* IrSn3Pb (Aem2): LDA (remark: doubtful: it includes the strain energy of another functional's geometry) formation energy referenced to the P4/nbm phases of IrSn₄ and IrPb₄ 12.76 meV atom⁻¹
* Pb₂Sn₂Ir (Pnc2, #30): SCAN+rVV10 (remark: doubtful: it includes the strain energy of another functional's geometry) formation energy referenced to the P4/nbm phases of IrSn₄ and IrPb₄ 11.22 meV atom⁻¹